First-principles data

Within DFT (PBEsol), Rb$_2$AcLaSe$_4$ (space group P2/m, #10) is found to have a harmonic average of the effective mass of holes over crystal directions of 0.585 m_0, a G$_{VRH}$ of 18.91 GPa, a Young's modulus E in the Hill approximation of 47.66 GPa, a ν$_{VRH}$ of 0.260 and a longitudinal sound speed in the polycrystalline material of 3.355 km s⁻¹.
AgBSe2 (space group Cc) was studied in DFT (PBEsol), where its harmonic average of the effective mass of holes over crystal directions equals 0.595 m_0, its G$_{VRH}$ equals 11.63 GPa, its Young's modulus E in the Hill approximation equals 30.36 GPa, its ν$_{VRH}$ equals 0.306 and its longitudinal sound speed in the polycrystalline material equals 2.838 km s⁻¹.